{"formula": "deposition of Mo(s) from MoCl5(g) and 5/4 CH3OH(g), releasing 5/4 CO(g) and 5 HCl(g)", "xc": "r2SCAN+rVV10//rev-vdW-DF2", "remark": "this method missed its lab check, putting depositions too far uphill", "ΔE_rxn (electronic) [eV]": 3.01, "reaction Gibbs energy at 200 °C with all gaseous species at partial pressures of 1 bar [eV]": -0.02, "reaction Gibbs energy at 300 °C with all gaseous species at partial pressures of 1 bar [eV]": -0.54, "reaction Gibbs energy at 400 °C with all gaseous species at partial pressures of 1 bar [eV]": -1.06}
{"formula": "reaction 3 Mo(PF3)6(g) + 1/2 Si2H6(g) → Mo3Si(s) + 18 PF3(g) + 3/2 H2(g)", "xc": "rev-vdW-DF2", "remark": "this method missed its lab check, putting depositions too far uphill", "ΔE_rxn (electronic) [eV]": 7.67, "reaction Gibbs energy at 200 °C with all gaseous species at partial pressures of 1 bar [eV]": -6.00, "reaction Gibbs energy at 300 °C with all gaseous species at partial pressures of 1 bar [eV]": -8.57, "reaction Gibbs energy at 400 °C with all gaseous species at partial pressures of 1 bar [eV]": -11.09}
{"formula": "reaction Ru(C2H5)Cp(CO)2(g) + 6 H2(g) + NH3(g) → Ru(s) + HCN(g) + 2 CO(g) + 6 CH4(g)", "xc": "optB88-vdW//rev-vdW-DF2", "remark": "this method missed its lab check, putting depositions too far uphill", "ΔE_rxn (electronic) [eV]": -2.59, "reaction Gibbs energy at 200 °C with all gaseous species at partial pressures of 1 bar [eV]": -3.14, "reaction Gibbs energy at 300 °C with all gaseous species at partial pressures of 1 bar [eV]": -3.38, "reaction Gibbs energy at 400 °C with all gaseous species at partial pressures of 1 bar [eV]": -3.60}
{"formula": "reaction Ir(CH2CHCH2)(CO)3(g) + 2 Al(CH3)2Cl(g) → IrAl(s) + Al(CH3)Cl2(g) + CH3CHCH2(g) + 3/2 C2H2(g) + 3 CO(g) + 5/2 H2(g)", "xc": "r2SCAN+rVV10//rev-vdW-DF2", "remark": "this method missed its lab check, putting depositions too far uphill", "ΔE_rxn (electronic) [eV]": 4.81, "reaction Gibbs energy at 200 °C with all gaseous species at partial pressures of 1 bar [eV]": 0.60, "reaction Gibbs energy at 300 °C with all gaseous species at partial pressures of 1 bar [eV]": -0.14, "reaction Gibbs energy at 400 °C with all gaseous species at partial pressures of 1 bar [eV]": -0.88}
{"formula": "reaction Ni(acac)2(g) + 4 SiH3Cl(g) → NiSi2(s) + 2 SiCl2(g) + 3 C2H2(g) + 4 CO(g) + 10 H2(g)", "case": "acac: acetylacetonate", "xc": "r2SCAN+rVV10//rev-vdW-DF2", "remark": "this method missed its lab check, putting depositions too far uphill", "ΔE_rxn (electronic) [eV]": 16.50, "reaction Gibbs energy at 200 °C with all gaseous species at partial pressures of 1 bar [eV]": 5.59, "reaction Gibbs energy at 300 °C with all gaseous species at partial pressures of 1 bar [eV]": 3.67, "reaction Gibbs energy at 400 °C with all gaseous species at partial pressures of 1 bar [eV]": 1.73}
{"formula": "the reaction Ir(EtCp)(cod)(g) + 9/2 H2(g) → Ir(s) + 15/2 C2H4(g)", "case": "cod: 1,5-cyclooctadiene", "xc": "r2SCAN+rVV10//rev-vdW-DF2", "remark": "this method missed its lab check, putting depositions too far uphill", "ΔE_rxn (electronic) [eV]": 2.34, "reaction Gibbs energy at 200 °C with all gaseous species at partial pressures of 1 bar [eV]": -0.01, "reaction Gibbs energy at 300 °C with all gaseous species at partial pressures of 1 bar [eV]": -0.57, "reaction Gibbs energy at 400 °C with all gaseous species at partial pressures of 1 bar [eV]": -1.10}
{"formula": "reaction Rh(EtCp)(cod)(g) + 81/4 O2(g) → Rh(s) + 15 CO2(g) + 21/2 H2O(g)", "case": "cod: 1,5-cyclooctadiene", "xc": "rev-vdW-DF2", "remark": "this method missed its lab check, putting depositions too far uphill", "ΔE_rxn (electronic) [eV]": -83.48, "reaction Gibbs energy at 200 °C with all gaseous species at partial pressures of 1 bar [eV]": -85.79, "reaction Gibbs energy at 300 °C with all gaseous species at partial pressures of 1 bar [eV]": -86.37, "reaction Gibbs energy at 400 °C with all gaseous species at partial pressures of 1 bar [eV]": -86.95}
{"formula": "TiSi2(s) formation via TiCl4(g) + 2 Si2H6(g) → TiSi2(s) + 2 SiCl2(g) + 6 H2(g)", "xc": "rev-vdW-DF2", "remark": "this method missed its lab check, putting depositions too far uphill", "ΔE_rxn (electronic) [eV]": 2.10, "reaction Gibbs energy at 200 °C with all gaseous species at partial pressures of 1 bar [eV]": -0.89, "reaction Gibbs energy at 300 °C with all gaseous species at partial pressures of 1 bar [eV]": -1.45, "reaction Gibbs energy at 400 °C with all gaseous species at partial pressures of 1 bar [eV]": -2.01}
{"formula": "the reaction 2 Al(CH3CH(CH2)CH3)3(g) + RhCp(CO)2(g) → RhAl(s) + AlCp(g) + 6 CH3C(CH2)CH3(g) + 2 CO(g) + 3 H2(g)", "xc": "rev-vdW-DF2", "remark": "this method missed its lab check, putting depositions too far uphill", "ΔE_rxn (electronic) [eV]": 4.08, "reaction Gibbs energy at 200 °C with all gaseous species at partial pressures of 1 bar [eV]": -3.13, "reaction Gibbs energy at 300 °C with all gaseous species at partial pressures of 1 bar [eV]": -4.42, "reaction Gibbs energy at 400 °C with all gaseous species at partial pressures of 1 bar [eV]": -5.71}
{"formula": "the reaction Ni(acac)2(g) + 5 AlH3(N(CH3)3)(g) → NiAl3(s) + 2 AlH2(acac)(g) + 5 N(CH3)3(g) + 11/2 H2(g)", "case": "acac: acetylacetonate", "xc": "optB88-vdW//rev-vdW-DF2", "remark": "this method missed its lab check, putting depositions too far uphill", "ΔE_rxn (electronic) [eV]": -3.60, "reaction Gibbs energy at 200 °C with all gaseous species at partial pressures of 1 bar [eV]": -7.81, "reaction Gibbs energy at 300 °C with all gaseous species at partial pressures of 1 bar [eV]": -8.62, "reaction Gibbs energy at 400 °C with all gaseous species at partial pressures of 1 bar [eV]": -9.43}
{"formula": "reaction 1/2 [IrCl3]2(g) + 1/2 Si2H6(g) → IrSi(s) + 3 HCl(g)", "xc": "r2SCAN+rVV10//rev-vdW-DF2", "remark": "this method missed its lab check, putting depositions too far uphill", "ΔE_rxn (electronic) [eV]": -3.70, "reaction Gibbs energy at 200 °C with all gaseous species at partial pressures of 1 bar [eV]": -4.90, "reaction Gibbs energy at 300 °C with all gaseous species at partial pressures of 1 bar [eV]": -5.14, "reaction Gibbs energy at 400 °C with all gaseous species at partial pressures of 1 bar [eV]": -5.37}
{"formula": "overall reaction PtF6 (g) + 3H2 (g) → Pt (s) + 6HF (g)", "xc": "rev-vdW-DF2", "remark": "this method missed its lab check, putting depositions too far uphill", "ΔE_rxn (electronic) [eV]": -8.58, "reaction Gibbs energy at 200 °C with all gaseous species at partial pressures of 1 bar [eV]": -9.71, "reaction Gibbs energy at 300 °C with all gaseous species at partial pressures of 1 bar [eV]": -10.02, "reaction Gibbs energy at 400 °C with all gaseous species at partial pressures of 1 bar [eV]": -10.33}
{"formula": "reaction 3 Rh(CH2CHCH2)3(g) + 4 SiH4(g) → Rh3Si4(s) + 9 CH3CHCH2(g) + 7/2 H2(g)", "xc": "r2SCAN+rVV10//rev-vdW-DF2", "remark": "this method missed its lab check, putting depositions too far uphill", "ΔE_rxn (electronic) [eV]": -11.85, "reaction Gibbs energy at 200 °C with all gaseous species at partial pressures of 1 bar [eV]": -15.82, "reaction Gibbs energy at 300 °C with all gaseous species at partial pressures of 1 bar [eV]": -16.73, "reaction Gibbs energy at 400 °C with all gaseous species at partial pressures of 1 bar [eV]": -17.63}
{"formula": "reaction 3 IrCp(CO)2(g) + 5/3 Si3H8(g) → Ir3Si5(s) + 3 CpH(g) + 6 CO(g) + 31/6 H2(g)", "xc": "RPBE//rev-vdW-DF2", "remark": "this method missed its lab check, putting depositions too far uphill", "ΔE_rxn (electronic) [eV]": -1.45, "reaction Gibbs energy at 200 °C with all gaseous species at partial pressures of 1 bar [eV]": -7.15, "reaction Gibbs energy at 300 °C with all gaseous species at partial pressures of 1 bar [eV]": -8.24, "reaction Gibbs energy at 400 °C with all gaseous species at partial pressures of 1 bar [eV]": -9.33}
{"formula": "the reaction Ru(acac)3(g) + Al(CH3)3(g) → RuAl(s) + Hacac(g) + 3/2 CH3CCC(CH3)O(g) + CH3CHO(g) + 3/2 CO(g) + 1/2 H2(g) + 2 CH4(g)", "case": "Hacac: acetylacetone (enol), acac: acetylacetonate", "xc": "r2SCAN+rVV10//rev-vdW-DF2", "remark": "this method missed its lab check, putting depositions too far uphill", "ΔE_rxn (electronic) [eV]": 3.46, "reaction Gibbs energy at 200 °C with all gaseous species at partial pressures of 1 bar [eV]": -1.06, "reaction Gibbs energy at 300 °C with all gaseous species at partial pressures of 1 bar [eV]": -1.91, "reaction Gibbs energy at 400 °C with all gaseous species at partial pressures of 1 bar [eV]": -2.75}
{"formula": "reaction Ru(chd)(CO)3(g) + SiHCl3(g) → RuSi(s) + C6H6(g) + 3 CO(g) + 3 HCl(g)", "case": "chd: 1,3-cyclohexadiene", "xc": "rev-vdW-DF2", "remark": "this method missed its lab check, putting depositions too far uphill", "ΔE_rxn (electronic) [eV]": 3.63, "reaction Gibbs energy at 200 °C with all gaseous species at partial pressures of 1 bar [eV]": -0.08, "reaction Gibbs energy at 300 °C with all gaseous species at partial pressures of 1 bar [eV]": -0.77, "reaction Gibbs energy at 400 °C with all gaseous species at partial pressures of 1 bar [eV]": -1.45}